DFT results

Task: estimate the r2SCAN result for substitutional Cl on the Sc sublattice at the Al3Sc(111)/N-terminated wurtzite AlN(000-1) coincidence interface (solute occupying the most open Sc site, one per 1.16 nm², surface cells matched 4:13, rotated by 13.9°, AlN strained 3.2% and 3.2%) (remark: not checked against measurements; an idealized interface, with no sites tried inside the AlN; the solute relaxes over 1 Å off that site).
Answer: segregation energy relative to a substitutional site in bulk Al3Sc (negative = favorable segregation) -2.34 eV

Q: What does PBEsol give for cleavage along the (01-12) plane of cobalt (Co) (space group P6_3/mmc) (remark: this method missed its lab check; leaves out plastic flow and lattice trapping)?
A: The Griffith fracture toughness K_Ic (min. over crack front orientations) is 1.41 MPa m^0.5 and the maximum Griffith mode-I fracture toughness over crack-front directions is 1.48 MPa m^0.5.

Task: estimate the HSE06 result for N-site Se (Se_N) in Al7 Ga1 N8 (space group Cm) (ordered alloy, Wyckoff position 4b coordinated by 3 Al and 1 Ga atoms at 1.90 Å on average) (remark: a lower state may be missing; a further charge may be stable; this method missed its lab check).
Answer: highest stable charge state 1 e

Task: estimate the DD-r²SCAN result for the F–Sc complex (F_O–Sc_Hf) in HZO (HfZrO4) (space group Pc) (ordered phase of the alloy, minimum-energy defect configuration at each q) (remark: not checked against measurements).
Answer: relaxation volume of the defect with charge -1, electron chemical potential at the VBM 3.3 Å³ and relaxation volume ΔV_rel of the -1 charge state, Fermi energy at the conduction band edge 1.2 Å³

Q: What does PBEsol give for anti-site disordering in triniobium aluminide (Nb3Al) (space group Pm-3n) (long-range atomic order 0.75, ordered limit 1, random limit 0)?
A: The density of states at the Fermi level is 1.0 states/(eV atom) and the excess energy per atom over the defect-free crystal is 0.012 eV atom⁻¹.

Task: estimate the PBEsol ΔSCF on r²SCAN+rVV10 geometries result for a C atom (in a molecule with no bond to the surface; bonded to 3 H and C) of intact adsorbed (1,5-cyclooctadiene)(ethylcyclopentadienyl)iridium on (101) face of alpha-cristobalite SiO2 carrying 4.9 hydroxyls per square nanometre as single silanols (adsorbate coverage of 0.61 per nm²) (remark: its lab check passed, but had no case like this).
Answer: BE(C 1s) relative to E_vac of the surface prior to adsorption (single-line experimental calibration) 290.45 eV

Task: estimate the r2SCAN result for an extra B atom in amorphous W39Si23N38 (relaxed from the largest voids, mean over sites) (remark: not checked against measurements; a learned potential made the glass).
Answer: E_sol (ref. bulk B) -0.09 eV

Q: What does HSE06 give for amorphous indium tin oxide (In:Sn = 5:1 in atomic ratio) with interstitial hydrogen (avg. over sites) (remark: a learned potential made the glass; not checked against measurements; the RPA puts such levels lower in energy; some of its traps are shallow in r2SCAN, and may ionise in a larger cell)?
A: The E_c − ε(-/+) is -1.21 eV and the E_CBM − ε(+1/-1), with any energy-lowering hop made in each charge state is -1.21 eV.

Task: estimate the optB86b-vdW on r²SCAN geometries result for solute Cr atoms in zirconium (Zr) (space group P6_3/mmc) (remark: the same calculation in r2SCAN missed its lab check).
Answer: equilibrium interstitial diffusion activation energy Q, measured from its lowest-energy site 0.92 eV

Q: What does r²SCAN + T-matrix give for interstitial Mo in 4H-SiC (space group P63mc) (4H polytype, neutral) (remark: not checked against measurements)?
A: The lowest frequency of resonant phonon scattering, identified from phase shifts, sharp or broad is 6.0 THz.

Task: estimate the r2SCAN result for ZnSe (space group F-43m) (in tension along [110], other stresses relaxed).
Answer: stored elastic energy at 15% elongation 97.7 meV/atom, stored elastic energy at 17.5% elongation 125.4 meV/atom, stored elastic energy at 20% elongation 154.0 meV/atom, stored elastic energy at 22.5% elongation 183.2 meV/atom, stored elastic energy at 25% elongation 212.2 meV/atom and stored elastic energy at 27.5% elongation 240.8 meV/atom

Q: What does HSE06 on r²SCAN geometries give for an In atom (neighbours O at 2.01, 2.05, 2.07, 2.25 and 2.44 Å; nearest metal In at 3.06 Å; 2.28 Å from the defect) at an O vacancy (charge +2; the missing O was bonded to 3 In and 1 Ga; nearest metals In at 2.3 Å, In at 2.4 Å, Ga at 2.4 Å, In at 2.5 Å and Ga at 3.7 Å) in amorphous oxide with a metal composition of In:Ga:Zn = 3:2:1 (remark: such values missed their lab check, which had only other elements; a learned potential made the glass)?
A: The ¹¹⁵In NMR quadrupolar coupling parameter C_Q is -366 MHz and the η (EFG) is 0.60.

Task: estimate the PBEsol result for a 5-atom Bi cluster on bare RuO2(110) (lowest heaped or upright form) (remark: the slab's magnetism may be an artefact).
Answer: r_min(Bi-Bi) within the cluster 2.97 angstrom, d_min to surface O 2.14 angstrom, cluster net charge from Bader analysis 2.24 e, μ_spin(cluster), Hirshfeld 0.0 Bohr magnetons and adhesion energy from a single-point free-cluster reference at the supported geometry (positive if bound) 5.66 eV

Q: What does r2SCAN give for the Ca–N complex (Ca_La–N_O) in rhombohedral lanthanum aluminate (lowest-energy configuration for each charge state) (remark: not checked against measurements)?
A: The ε(2+/3+) − E_v is 0.57 eV.

Q: What does HSE06-D3(BJ)//r²SCAN+rVV10 give for the reaction O-WCl4* + H2O → O-WCl3(OH)* + HCl (co-reactant's ligand exchange; following O-H* + WCl5 → O-WCl4* + HCl; the grafted W is bonded to one O of the surface) on hydroxylated α-Al2O3(0001) surface (15.3 bridging OH nm⁻²) (lateral cell area of 1.37 nm²) (remark: r2SCAN+rVV10 missed its lab check on barriers)?
A: The ΔE‡ (from the adsorbed state) is 0.87 eV, the transition state energy with respect to the isolated reactants is 0.28 eV, the reverse reaction barrier relative to the adsorbed product state is 0.53 eV and the effective energy barrier including the desorption step (largest climb from any state to any later state) is 0.91 eV.

Task: estimate the rev-vdW-DF2 result for the decomposition of surface-bound BH3 to surface-bound BH2 and H on Ir(111) with 21.3 coadsorbed B atoms per nm² (lateral cell area: 1.03 nm²) (remark: not checked against measurements; the surface itself rearranges; the layer rearranges into a higher form than its reference, and a lower one may exist; the search may have missed a lower arrangement of the layer).
Answer: reaction energy with each species adsorbed separately -0.82 eV